Simulation summary

* orthorhombic zinc metasilicate in No. 44, -1.2% uniaxial strain parallel to [100]: DFT (PBEsol) largest Zn–ligand distance in the first coordination shell 2.034 Å, average strain perpendicular to the loading direction 0.267 %
* wurtzite-derived zinc silicon nitride, -1% uniaxial strain parallel to [001]: DFT (PBEsol) largest Zn–ligand distance in the first coordination shell 2.041 Å, average strain perpendicular to the loading direction 0.215 %
* orthorhombic zinc germanium nitride in No. 46, at p = 10 GPa: r2SCAN meta-GGA largest Zn–ligand distance in the first coordination shell 2.052 Å, volume change -11.40 %
* ZnTa2O6 in C2/m, at 5 GPa: DFT (PBEsol) largest Zn–ligand distance in the first coordination shell 1.914 Å, volume change -3.745 %
* orthorhombic Cd2ZnS3 in No. 44: DFT (PBE) largest Zn–ligand distance in the first coordination shell 2.400 Å